Computed values

We ran LAK on r2SCAN geometries on an O atom (bonded to 3 Ga; 3.78 Å from the defect) at an O vacancy holding two H (charge +2; as one H on metal and a hydroxyl; the missing O was bonded to 3 Ga; nearest metals Ga at 1.9 Å, Ga at 2.2 Å, Ga at 2.3 Å, In at 3.5 Å and Ga at 3.7 Å) in amorphous indium-gallium oxide (1:5 In:Ga) (remark: such values missed their lab check; a learned potential made the glass) and found that its quadrupole coupling C_Q of ¹⁷O is 5.65 MHz. When an O atom (bonded to 2 Ga and 1 Zn; 3.00 Å from the defect) at an O vacancy (charge 0; the missing O was bonded to 1 In, 1 Ga and 2 Zn; nearest metals In at 1.7 Å, Zn at 1.9 Å, Zn at 2.2 Å, Ga at 2.6 Å and In at 3.6 Å) in amorphous phase of In-Ga-Zn-O with 3:2:1 cation stoichiometry is calculated with DFT (r2SCAN) (remark: such values missed their lab check; a learned potential made the glass; includes a lasting rearrangement of the glass), the quadrupole coupling C_Q of ¹⁷O is 5.95 MHz and the field-gradient asymmetry η is 0.12. We ran DFT (r2SCAN) on an O atom (bonded to 2 In and 2 Zn; 3.36 Å from the defect) at an O vacancy (charge 0; the missing O was bonded to 3 In and 1 Zn; nearest metals Zn at 1.7 Å, In at 2.0 Å, In at 2.2 Å, In at 2.8 Å and Zn at 3.0 Å) in amorphous In-Ga-Zn oxide (In:Ga:Zn = 5:1:3) (remark: such values missed their lab check; a learned potential made the glass; it may ionize in a larger cell; the sign means little, as η is near 1) and found that its quadrupole coupling C_Q of ¹⁷O is 1.93 MHz and its field-gradient asymmetry η is 0.95. We ran DFT (r2SCAN) on an O atom (bonded to 1 Ga and 3 Zn; 3.12 Å from the defect) at an O vacancy with one H 4.0 Å away (charge -1; as H on metal; the missing O was bonded to 1 Ga and 2 Zn; the metals nearest to the vacant site are Zn at 1.4 Å, Zn at 1.7 Å, Ga at 2.1 Å, Ga at 3.1 Å and Zn at 3.2 Å) in amorphous gallium-zinc oxide (1:2 Ga:Zn) (remark: such values missed their lab check; a learned potential made the glass; metals trap two of the electrons, and in HSE06 such forms are almost never as stable as charge +1) and found that its quadrupole coupling C_Q of ¹⁷O is -2.70 MHz and its field-gradient asymmetry η is 0.75. We ran DFT (r2SCAN) on an O atom (bonded to 3 Ga; 3.28 Å from the defect) at an O vacancy (charge +2; the missing O was bonded to 3 Ga; nearest metals Ga at 2.2 Å, Ga at 2.4 Å, Ga at 2.5 Å, Ga at 2.5 Å and Ga at 2.8 Å) in amorphous gallium-zinc oxide (5:1 Ga:Zn) (remark: such values missed their lab check; a learned potential made the glass; includes a lasting rearrangement of the glass) and found that its quadrupole coupling C_Q of ¹⁷O is 5.56 MHz and its field-gradient asymmetry η is 0.48. We ran LAK on r2SCAN geometries on an O atom (bonded to 2 Ga and 1 Zn; 3.26 Å from the defect) at an O vacancy (charge +2; the missing O was bonded to 1 In and 2 Ga; nearest metals Ga at 2.0 Å, In at 2.4 Å, Ga at 3.0 Å, Ga at 3.1 Å and Ga at 3.2 Å) in amorphous phase of In-Ga-Zn-O with 1:2:1 cation stoichiometry (remark: such values missed their lab check; a learned potential made the glass) and found that its quadrupole coupling C_Q of ¹⁷O is -4.53 MHz. We ran HSE06 on r2SCAN geometries on an O atom (bonded to 1 In and 2 Ga; 1.96 Å from the defect) at interstitial H (charge +1; as a hydroxyl; nearest metals In at 2.5 Å, In at 2.6 Å, In at 2.7 Å, Ga at 2.8 Å and Ga at 2.8 Å) in amorphous indium-gallium oxide (1:1 In:Ga) (remark: such values missed their lab check; a learned potential made the glass; includes a lasting rearrangement of the glass) and found that its quadrupole coupling C_Q of ¹⁷O is 4.54 MHz. We ran HSE06 on r2SCAN geometries on an O atom (bonded to 1 In and 2 Ga; 3.50 Å from the defect) at an O vacancy (charge +2; the missing O was bonded to 3 Ga; nearest metals Ga at 2.1 Å, Ga at 2.4 Å, Ga at 2.5 Å, In at 3.2 Å and Ga at 3.3 Å) in amorphous indium-gallium oxide (1:2 In:Ga) (remark: such values missed their lab check; a learned potential made the glass) and found that its quadrupole coupling C_Q of ¹⁷O is 6.75 MHz. When an O atom (neighbours Ga at 1.89 Å (which has 4 O), Ga at 1.92 Å (4 O), Zn at 2.10 Å (4 O); 1.84 Å from the defect) at an O vacancy holding one H (charge +1; as H on metal; the missing O was bonded to 2 Ga and 1 Zn; nearest metals Ga at 1.7 Å, Zn at 2.2 Å, Ga at 2.2 Å, Zn at 2.8 Å and Ga at 3.2 Å) in amorphous phase of In-Ga-Zn-O with 2:3:1 cation stoichiometry is calculated with LAK on r2SCAN geometries (remark: such values missed their lab check; a learned potential made the glass; includes a lasting rearrangement of the glass), the quadrupole coupling C_Q of ¹⁷O is 3.74 MHz and the field-gradient asymmetry η is 0.30. When an O atom (bonded to 2 In and 2 Ga; 3.51 Å from the defect) at an O vacancy holding two H (charge +2; as one H on metal and a hydroxyl; the missing O was bonded to 1 In and 2 Ga; nearest metals Ga at 1.8 Å, Ga at 2.0 Å, In at 2.6 Å, In at 3.3 Å and In at 3.3 Å) in amorphous indium-gallium oxide (2:1 In:Ga) is calculated with DFT (r2SCAN) (remark: such values missed their lab check; a learned potential made the glass; includes a lasting rearrangement of the glass), the quadrupole coupling C_Q of ¹⁷O is 2.17 MHz and the field-gradient asymmetry η is 0.53. We ran HSE06 on r2SCAN geometries on an O atom (bonded to 1 In and 2 Zn; 3.66 Å from the defect) at interstitial H (charge +1; as a hydroxyl; nearest metals Zn at 2.3 Å, Zn at 2.5 Å, Zn at 2.5 Å, Zn at 2.6 Å and Ga at 2.8 Å) in amorphous phase of In-Ga-Zn-O with 2:1:3 cation stoichiometry (remark: such values missed their lab check; a learned potential made the glass) and found that its quadrupole coupling C_Q of ¹⁷O is 5.61 MHz. We ran DFT (r2SCAN) on an O atom (bonded to 3 In and 1 Zn at 2.18 to 2.24 Å) in amorphous indium-zinc oxide (1:5 In:Zn) (no defects, quench #3) (remark: such values missed their lab check; a learned potential made the glass) and found that its quadrupole coupling C_Q of ¹⁷O is -1.17 MHz and its field-gradient asymmetry η is 0.58.